Ni3Sn2Sb2 in Cm; PBEsol; average nearest-neighbor distance around Sb (CN = 5): 2.637 angstrom